## TaSbO5 (No. 107)
DFT (PBEsol) results
E_form: -1.91 eV per atom

## NaAgSc2Te2Se2 (No. 123), +1.8% shear deformation between [110] and [001]
LAK results
density of states within about 0.2 eV of the Fermi energy: 0.221 states/eV per atom
energy difference ΔE with respect to the unstrained lattice: 0.686 meV/atom
shearing stress: 0.484 GPa

## Fe6PtAu (No. 123), ε_[110] = -0.75%, uniaxial
MACE-MPA-0 (machine-learned potential) results
volume: 13.3 Å³/atom

## SnGe3Si8 (No. 156), +2% axial strain along [0001] at fixed cross-section
DFT (PBE) results
energy difference ΔE with respect to the unstrained lattice: 4.371 meV/atom
tension-positive uniaxial stress: 3.142 GPa

## HgSbSeS2, two-dimensional structure, under an in-plane biaxial strain of +0.8%
HSE06@PBE results
calculated minimum direct band gap: 1.938 eV

## FeNiHf2O6 (No. 146), (0001) in-plane biaxial strain of +1.5%
DFT (PBEsol) results
highest spin magnetic moment among all atomic sites: 3.671 Bohr magnetons
mean in-plane stress (negative in compression): 5.901 GPa

## HfTi2SiO8 (No. 6), ε_[010] = -1.5%, uniaxial
DFT (PBEsol) results
volume: 10.2 Å³/atom

## Nb2VN3 (Immm), at 4.5 GPa
PET-OMat-S (machine-learned potential) results
volume: 10.2 Å³/atom

## Pb2ZrHfO6 (No. 160)
MACE-MPA-0 (machine-learned potential) results
Voigt–Reuss–Hill shear modulus: 57.28 GPa
VRH Young's modulus: 149.2 GPa
c11: 231.5 GPa
c12: 96.82 GPa
c13: 77.99 GPa
c33: 179.8 GPa

## Ga5P2As3 (No. 44)
DFT-LDA results
electron effective mass m*: 0.05 m0

## Fe3Ni4 (No. 12)
DFT (PBE) results
volume: 11.3 Å³/atom

## Lu2ZnS4 (No. 227)
MACE-MPA-0 (machine-learned potential) results
E_form: -1.70 eV per atom

## SnZrTiS6, two-dimensional structure
DFT-LDA results
E_vac − E_CBM: 6.26 eV

## B2 CoFe
MS2 results
magnetization M: 2.32 μB per atom
observed: saturation moment per atom 2.35 μB (CuZn type, 0 K, ordered state)

## Zn2Ge3Cu3O8 (P4mm)
rev-vdW-DF2 results
highest spin magnetic moment among all atomic sites: 0.112 Bohr magnetons

## Zn4S2SeTe (R3m)
PET-OMAD-S (machine-learned potential) results
remark: without LO-TO splitting
highest phonon wavenumber at q = 0 (without LO–TO splitting): 331 1/cm